When the reaction CH3CH(CH)OH* → CH3CH(C)OH* + H* on Co(0001) is calculated with harmonic transition-state theory on rev-vdW-DF2 (remark: this method missed its lab check on barriers), the log10 of the rate constant of the forward reaction in s⁻¹ at 200 °C is 11.9, the log10 of the rate constant of the forward reaction in s⁻¹ at 300 °C is 12.2, the log10 of the rate constant of the forward reaction in s⁻¹ at 400 °C is 12.4 and the log10 of the reverse reaction rate per site in s⁻¹ at unit coverages and 300 °C is 7.8. When the process PN(g) + e⁻ → P(g) + N⁺(g) + 2e⁻ (parent molecule: phosphorus mononitride) is calculated with r2SCAN-D4//ωB97X-D3(BJ) (remark: not checked against measurements), the thermodynamic threshold energy at 0 K is 20.69 eV. When a Zn atom (with a share of the trapped electrons; neighbours O at 1.99, 2.02 and 2.29 Å; nearest metal Ga at 2.51 Å; 1.57 Å from the defect) at an O vacancy (charge 0; the missing O was bonded to 2 Ga and 1 Zn; nearest metals Zn at 1.6 Å, Ga at 1.6 Å, Ga at 2.7 Å, Zn at 3.7 Å and Ga at 3.7 Å) in amorphous Ga-Zn mixed oxide with a molar Ga-to-Zn ratio of 1:1 is calculated with LAK ΔSCF on r2SCAN geometries (remark: not checked against measurements; a learned potential made the glass), the Zn 2p chemical shift in binding energy, referenced to the average of all Zn sites in the defect-free film is -0.02 eV. We ran a collision-limit estimate on CCSD(T)//PBE0-D3(BJ) on the gas-phase reaction BiH2(NMe2) → BiH2 + NMe2 (remark: not checked against measurements) and found that its log10(k∞,max/s⁻¹) at 200 °C is -0.3, its log10(k∞,max/s⁻¹) at 300 °C is 2.9 and its log10(k∞,max/s⁻¹) at 400 °C is 5.1. We ran LAK on r2SCAN geometries on an O atom (bonded to 3 In and 1 Zn; 2.91 Å from the defect) at interstitial H (charge -1; as H on metal; nearest metals Zn at 1.8 Å, In at 1.9 Å, In at 2.8 Å, Zn at 3.1 Å and Ga at 3.3 Å) in amorphous InGaZnO_x (In/Ga/Zn molar ratio 3/1/2) (remark: such values missed their lab check; a learned potential made the glass; usually not the lowest form at this charge) and found that its electric quadrupole coupling constant C_Q of the O-17 nucleus is -2.66 MHz. When ZrSi2-type LuGe₂ is calculated with r²SCAN (remark: not checked against measurements), the Lu s contribution to the projected density of states at the Fermi level is 1 %, the Lu-p fraction of the projected DOS at the Fermi energy is 1 %, the PDOS_Lu-d(EF)/ΣPDOS(EF) is 41 %, the Ge s contribution to the projected density of states at the Fermi level is 5 %, the Ge-p fraction of the projected DOS at the Fermi energy is 52 % and the PDOS_Ge-d(EF)/ΣPDOS(EF) is 1 %. We ran PBEsol + Landauer transport on the Σ5 (210) symmetric tilt grain boundary about the [001] axis in L12 Al₃Sc, with Mg substituting for Sc (2.68 solutes per nm² of boundary) (remark: the same calculation in r2SCAN missed its lab check on pure metals' clean boundaries; may not be converged) and found that its segregation-induced change in GB specific resistance is 0.64 fΩ m², its Sharvin-corrected specific resistance is 2.12 fΩ m², its average reflection probability R is 55.1 % and its G/A (Landauer) is 0.2597 ×10¹⁵ S/m². When an O atom (bonded to 1 In and 3 Zn; 3.61 Å from the defect) at interstitial H (charge +1; as a hydroxyl; nearest metals Zn at 2.3 Å, Zn at 2.4 Å, Zn at 2.5 Å, Zn at 2.6 Å and In at 2.7 Å) in amorphous In-Ga-Zn oxide (In:Ga:Zn = 1:1:4) is calculated with HSE06 on r2SCAN geometries (remark: such values missed their lab check; a learned potential made the glass), the electric quadrupole coupling constant C_Q of the O-17 nucleus is -2.06 MHz. We ran r2SCAN + Landauer transport on Si-decorated Σ11 (113)[11̄0] STGB of FCC Al (on Al sites, solute coverage 7.56 atoms/nm²) (remark: this method missed its lab check on pure metals' clean boundaries; may not be converged) and found that its segregation-induced change in GB specific resistance is 0.050 fΩ m², its Sharvin-corrected specific resistance is 0.396 fΩ m², its average reflection probability R is 36.3 % and its G/A (Landauer) is 0.9161 ×10¹⁵ S/m². When Zr(NEtMe)4 adsorbed on amorphous Si3N4 with 4.3 NH2 and 4.3 NH per nm² (coverage 0.43 per nm², intact) is calculated with r2SCAN+rVV10 (remark: one small patch, and a learned potential made the glass; the surface is metastable, as it has a lower form; a bond of the surface opens), the shortest bond from adsorbate Zr to surface N is 2.44 Å, the shortest bond from adsorbate N to surface Si is 1.81 Å, the largest adsorption-induced change in Zr-N bond length is 0.289 Å, the largest adsorption-induced change in C-N bond length is 0.046 Å and the largest adsorption-induced change in C-H bond length is -0.011 Å. We ran HSE on an O atom (bonded to 2 Si at 1.65 Å with an angle of 116°; 3.9 Å from the defect's centre; 4.2 Å into the amorphous SiO2 from the interface) at a Si dangling bond (backed by three C) with added F (charge 0; 0.5 Å into the amorphous SiO2 from the interface) in a stack of SiO₂ on (11̄00) 4H-SiC (remark: one small model of the interface) and found that its ground-state IAO charge of O is -0.92 e. We ran RPBE//rev-vdW-DF2 on CCHCHCHCCHCH₂CO adsorbed on the Rh (111) facet (remark: the same calculation in rev-vdW-DF2 missed its lab check) and found that its ΔEf (vs. CH₄(g), H₂O(g), H₂(g)) is 10.68 eV.